First-principles data

| compound | system | method | remark | log10 of the forward rate per second (at 125 °C) | log10 of the forward rate per second (at 400 °C) | log10 of the reverse rate per second (at 125 °C) | log10 of the reverse rate per second (at 400 °C) |
|---|---|---|---|---|---|---|---|
| SiO2 on Si0.75Ge0.25(001) strained to Si | Si dangling bond (backed by two Si and one Ge, a model of the Pb1 centre) near the interface, 1.0 Å into the Si0.75Ge0.25 from interface 1, total charge 0, reaction: Si-F → bare Si + F in a nearby bond | r²SCAN + transition-state theory with a kT/h prefactor | one path at one site in one model; the bonds that change differ from those named; not checked against measurements | -14.9 | -3.3 | 8.1 | 10.3 |